DFT results

According to rigid-ion Morse (force field), Ge1 O6 Si2 (space group No. 21) (uniaxial strain ∥ [100]: +0.8%) has an atomic volume of 14.9 A^3/atom. At the DFT (PBE) level, a 2D sheet of Ga2 S1 Se1 (both in-plane lattice constants changed by +3%) shows a theoretical band gap of 1.43 eV. At the GFN1-xTB (tight binding) level, Si3 Sn1 (space group No. 115) shows a C44 of 38.25 GPa, a polycrystalline Poisson's ratio ν (Hill average) of 0.322, a theoretical Vickers hardness (Hv, empirical model) of 4.908 GPa, a longitudinal sound speed in the polycrystalline material of 5.949 km/s, a transverse sound velocity vt of the polycrystalline aggregate of 3.050 km/s and a θD^el of 352.0 K. According to DFT (PBE), Ge1 O6 Sr2 Ti1 (space group No. 225) (pressurized to 5 GPa) has a theoretical band gap of 2.93 eV.